Q: What does r2SCAN give for tetragonal SnHf2 [I4/mcm]?
A: The density is 11.92 g/cm3, the atomization energy per atom is 5.66 eV per atom and the Fermi-level density of states is 0.36 per eV per atom.

Q: What does r2SCAN give for purple plague (AuAl2)?
A: The density is 7.68 g/cm3, the E_hull (compound itself excluded from the hull) is -183 meV per atom, the atomization energy per atom is 4.02 eV per atom and the Fermi-level density of states is 0.29 per eV per atom.
When AuAl2 (Fm-3m) is measured, the density is 7.71 g/cm³ (fcc, X-ray density from lattice constant).

Task: estimate the r2SCAN+rVV10 result for orthorhombic Cd2HgY3Cs3Se9 [Cmcm].
Answer: density 5.36 g/cm3, E_hull (compound itself excluded from the hull) 0 meV per atom and atomization energy per atom 3.96 eV per atom

Task: estimate the r2SCAN+rVV10 result for perovskite InSmO3.
Answer: density 7.83 g/cm3 and E_hull (compound itself excluded from the hull) -15 meV per atom

Task: estimate the r2SCANh result for triclinic HfSr16Ge7O32 [P1] (spin polarisation off).
Answer: density 5.12 g/cm3

Q: What does r2SCAN give for monoclinic Cu2B2Se3S [C2]?
A: The density is 5.37 g/cm3, the E_hull (compound itself excluded from the hull) is 43 meV per atom and the atomization energy per atom is 4.08 eV per atom.

Q: What does r2SCAN give for YAg2Zn3 [P6/mmm]?
A: The density is 7.74 g/cm3, the E_hull (compound itself excluded from the hull) is 14 meV per atom, the atomization energy per atom is 2.66 eV per atom and the Fermi-level density of states is 0.44 per eV per atom.

Q: What does r2SCAN+U give for KCuO [I4/mmm]?
A: The density is 3.36 g/cm3 and the E_hull (compound itself excluded from the hull) is -60 meV per atom.
In the lab, KCuO (KAgO type, I-4m2) shows a density of 3.32 g/cm³ (X-ray density).

Task: estimate the r2SCAN result for tetragonal nickel rhodite (NiRh2O4) [I4_1/amd].
Answer: density 7.19 g/cm3 and atomization energy per atom 4.73 eV per atom

Q: What does r2SCAN+U give for monoclinic FeCuO3 [C2/m]?
A: The density is 4.48 g/cm3, the E_hull (compound itself excluded from the hull) is 156 meV per atom and the Fermi-level density of states is 0.11 per eV per atom.

Q: What does r2SCAN give for triclinic Hf16Zn15CuO48 [P1]?
A: The density is 8.28 g/cm3, the E_hull (compound itself excluded from the hull) is 74 meV per atom and the atomization energy per atom is 6.14 eV per atom.

Q: What does r2SCAN give for orthorhombic Sn7Ti3O20 [Cmmm]?
A: The density is 6.18 g/cm3, the E_hull (compound itself excluded from the hull) is 30 meV per atom and the atomization energy per atom is 5.40 eV per atom.

Task: estimate the r2SCAN result for trigonal Cu8ZrMg3 [P3m1].
Answer: density 6.57 g/cm3, E_hull (compound itself excluded from the hull) 3 meV per atom, atomization energy per atom 3.64 eV per atom and Fermi-level density of states 0.56 per eV per atom

Task: estimate the rev-vdW-DF2 result for rhombohedral InBiSe3 [R-3m] (spin polarisation off).
Answer: density 6.81 g/cm3

Q: What does r2SCAN give for tetragonal ordered MgSe0.5S0.5 [P-4m2]?
A: The density is 2.71 g/cm3, the E_hull (compound itself excluded from the hull) is 26 meV per atom and the atomization energy per atom is 3.77 eV per atom.

Q: What does r2SCAN give for orthorhombic GdSeI [Pmmn]?
A: The density is 5.21 g/cm3, the E_hull (compound itself excluded from the hull) is -16 meV per atom and the atomization energy per atom is 4.53 eV per atom.